Calculated properties

With transition-state theory on optB88-vdW//r2SCAN+rVV10, we obtain for tricarbonyl(2,3-dimethylbutadiene)ruthenium adsorbed on hydroxylated m-ZrO₂(-111) with 4.5 bridging OH/nm² (lateral cell area 1.33 nm², under 10 Pa of gas) (remark: not checked against measurements) a log₁₀ of the equilibrium fractional surface coverage of the undissociated molecule at 250 °C, reactions excluded of -5.3.
Calculations on HfCl4 adsorbed on a full inhibitor layer of ethanol (bound by EtOH → C2H5O* + ½ H2; 6.7 per nm²) on TiN (100), bare (lateral cell area 1.78 nm², under 10 Pa of gas) with transition-state theory on r2SCAN+rVV10 (remark: not checked against measurements; with estimated vibrations) yield a log₁₀ of the equilibrium fractional surface coverage of the undissociated molecule at 250 °C, reactions excluded of -9.8.
Calculations on H2O adsorbed on a full inhibitor layer of acetylacetone (enol) (bound by Hacac + OH* → C5H7O2* + H2O; 3.3 per nm²) on amorphous HfO₂ with 6.7 OH/nm² (lateral cell area 1.19 nm², under 10 Pa of gas) with transition-state theory on HSE06-D3(BJ)//r2SCAN+rVV10 (remark: r2SCAN+rVV10 missed its lab check on layers' densities and losses; one patch of a glass that a learned potential made) yield a log₁₀ of the equilibrium fractional surface coverage of the undissociated molecule at 250 °C, reactions excluded of -4.8.
With transition-state theory on rev-vdW-DF2//r2SCAN+rVV10, we obtain for tricarbonyl(cycloheptatriene)molybdenum adsorbed on a full inhibitor layer of acetic acid (bound by AcOH + OH* → C2H3O2* + H2O; 5.4 per nm²), less one molecule per cell, on amorphous Al₂O₃ with 7.2 OH/nm² (lateral cell area 1.11 nm², under 10 Pa of gas) (remark: not checked against measurements; one patch of a glass that a learned potential made; the reference layer relaxed to a lower form; the slab has a lower form; with estimated vibrations) a log₁₀ of the equilibrium fractional surface coverage of the undissociated molecule at 250 °C, reactions excluded of -7.8.
Calculations on (2,4-dimethylpentadienyl)(ethylcyclopentadienyl)ruthenium adsorbed on a full inhibitor layer of butylphosphonic acid (bound by BuPO3H2 + OH* → PC4H10O3* + H2O; 0.7 per nm²) on methylated a-SiO₂ (SiOCH model) with 2.8 Si-CH₃ and 1.4 OH per nm² (lateral cell area 1.45 nm², under 10 Pa of gas) with transition-state theory on optB88-vdW//r2SCAN+rVV10 (remark: not checked against measurements; one patch of a glass that a learned potential made; the slab may have a lower form; with estimated vibrations) yield a log₁₀ of the equilibrium fractional surface coverage of the undissociated molecule at 250 °C, reactions excluded of -5.0.
With transition-state theory on rev-vdW-DF2//r2SCAN+rVV10, we obtain for (cyclopentadienyl)trimethoxohafnium adsorbed on clean W(110) (lateral cell area 1.13 nm², under 10 Pa of gas) (remark: this method missed its lab check on desorption) a log₁₀ of the equilibrium fractional surface coverage of the undissociated molecule at 250 °C, reactions excluded of 0.0.
With transition-state theory on optB88-vdW//r2SCAN+rVV10, we obtain for SiH2I2 adsorbed on a full inhibitor layer of butanethiol (bound by BuSH → C4H9S* + ½ H2; 6.1 per nm²), less one molecule per cell, on clean Cu(111) (lateral cell area 1.48 nm², under 10 Pa of gas) (remark: not checked against measurements; with estimated vibrations) a log₁₀ of the equilibrium fractional surface coverage of the undissociated molecule at 400 °C, reactions excluded of -7.1.
Calculations on octylphosphonic acid adsorbed on clean Mo(110) (lateral cell area 1.54 nm², under 10 Pa of gas) with transition-state theory on rev-vdW-DF2//r2SCAN+rVV10 (remark: this method missed its lab check on desorption; crowded by its periodic images) yield a log₁₀ of the equilibrium fractional surface coverage of the undissociated molecule at 250 °C, reactions excluded of 0.0.
With transition-state theory on HSE06-D3(BJ)//r2SCAN+rVV10, we obtain for RuO4 adsorbed on a full inhibitor layer of CF3COOH (bound by CF3COOH + NH2* → C2O2F3* + NH3; 3.4 per nm²) on amorphous Si₃N₄ with 4.3×10¹⁴ cm⁻² NH₂ and 4.3×10¹⁴ cm⁻² NH (lateral cell area 1.16 nm², under 10 Pa of gas) (remark: not checked against measurements; one patch of a glass that a learned potential made; the slab has a lower form; with estimated vibrations) a log₁₀ of the equilibrium fractional surface coverage of the undissociated molecule at 250 °C, reactions excluded of -7.3.
Calculations on bis(cyclopentadienyl)cobalt adsorbed on a full inhibitor layer of aniline (bound by aniline → C6H6N* + ½ H2; 2.0 per nm²), less one molecule per cell, on clean Co(0001) (lateral cell area 1.47 nm², under 10 Pa of gas) with transition-state theory on rev-vdW-DF2//r2SCAN+rVV10 (remark: not checked against measurements; with estimated vibrations) yield a log₁₀ of the equilibrium fractional surface coverage of the undissociated molecule at 250 °C, reactions excluded of -3.4.
Calculations on MoO2Cl2 adsorbed on a full inhibitor layer of acetylacetone (enol) (bound by Hacac → C5H7O2* + ½ H2; 2.5 per nm²), less one molecule per cell, on bare Ru(0001) (1.57 nm² cell, gas at 10 Pa) with transition-state theory on optB88-vdW//r2SCAN+rVV10 (remark: not checked against measurements; with estimated vibrations) yield a log₁₀ of the equilibrium fractional surface coverage of the undissociated molecule at 400 °C, reactions excluded of 0.0.